Mg2Ir5BeB2 (space group P4/mbm) | r2SCAN | work of adhesion to Cu(111) by r2SCAN 3.54 J/m² | wetting ratio with Cu(111) by r2SCAN 1.128
rhombohedral HfTiN₂ (space group R3̄m, No. 166) | r2SCAN | work of adhesion to Ni(111) by r2SCAN 2.36 J/m² | energy of the interface with Ni(111) by r2SCAN 1.32 J/m² | wetting ratio with Ni(111) by r2SCAN 0.55